Calculated properties

GaAlO3 (R3m), (11-20)-plane biaxial strain: +0.8%; DFT (PBE); electron effective mass: 0.28 m_0